Task: estimate the rev-vdW-DF2 result for O2 on Si-terminated Mo3Si(110) (remark: this method missed its lab check).
Answer: adsorption energy, with more negative values meaning stronger binding -2.50 eV and formation energy relative to H2O(g) and H2(g) 2.35 eV

Task: estimate the RPBE result for AsH3 adsorbed on the bare (111) facet of Cu (adsorbed without dissociation, 1.14/nm²) (remark: the same calculation in r2SCAN+rVV10 missed its lab check).
Answer: Ead (negative values indicate attraction to the surface) -0.12 eV

Q: What does RPBE//rev-vdW-DF2 give for CH2CCH2 adsorbed on Ir(111) (remark: the same calculation in rev-vdW-DF2 missed its lab check)?
A: The adsorption energy, with more negative values meaning stronger binding is -1.57 eV and the formation energy relative to CH4(g) and H2(g) is 3.27 eV.

Q: What does r2SCAN+rVV10 give for HfCl4 adsorbed on a bare NiSi(010) slab, Pnma convention with the shortest lattice constant along b (adsorbed without dissociation, 0.89/nm²) (remark: not checked against measurements; the thin slab distorts; the surface is metastable, as it has a lower form)?
A: The Ead (negative values indicate attraction to the surface) is -2.07 eV.

Q: What does r2SCAN+rVV10 give for 2,2,6,6-tetramethyl-3,5-heptanedione (enol) adsorbed on TiN(111), with a full layer of NH in the places of the next N (adsorbed without dissociation, 0.68/nm²) (remark: not checked against measurements; an idealized termination)?
A: The Ead (negative values indicate attraction to the surface) is -0.83 eV.

Q: What does RPA+rSE@PBEsol//r2SCAN+rVV10 give for SiMe3(OMe) adsorbed on β-Si3N4(0001) with 6.0 F and 6.0 NH per nm² (coverage 0.67 per nm², intact) (remark: not checked against measurements)?
A: The Ead (negative values indicate attraction to the surface) is -0.46 eV.

Q: What does ωB97M-V//r2SCAN+rVV10 give for acetic acid adsorbed on hydroxylated β-Ga2O3(010), with 5.8 terminal OH and 5.8 bridging OH per nm² (adsorbed without dissociation, 0.73/nm²) (remark: not checked against measurements)?
A: The Ead (negative values indicate attraction to the surface) is -1.37 eV.

Q: What does HSE06-D3//r2SCAN+rVV10 give for CO2 adsorbed on hydroxylated bixbyite Y2O3(111) with 3.1 × 10¹⁴ bridging OH per cm² (adsorbed without dissociation, 0.52/nm²) (remark: not checked against measurements)?
A: The Ead (negative values indicate attraction to the surface) is -1.82 eV.